First-principles data

alpha-Al2O3 in R-3c, interstitial Ni, charge +2, spin 1, about S6 symmetry, nucleus: Al with 6 O at 1.82 to 1.98 Å and 1 Ni at 2.24 Å, 2.24 Å from the atom with the most spin, mean of 2 alike
functional: r²SCAN on HSE06 geometries
remark: the isotropic part lacks core polarization
a$_{iso}$(²⁷Al): -5.20 MHz
²⁷Al dipolar hyperfine coupling b (A$_∥$ = a$_{iso}$ + 2b): 1.08 MHz

2H-AlN, hafnium replacing aluminum neighboring a vacancy on the aluminum sublattice, charge 0, spin 1, about Cs symmetry, nucleus: Al with 4 N at 1.87 to 1.89 Å, 1.87 Å from the atom with the most spin, mean of 2 alike, the higher in isotropic coupling's size of 2 such
functional: PBEsol on HSE06 geometries
remark: the isotropic part lacks core polarization
a$_{iso}$(²⁷Al): -12.7 MHz
²⁷Al dipolar hyperfine coupling b (A$_∥$ = a$_{iso}$ + 2b): 0.47 MHz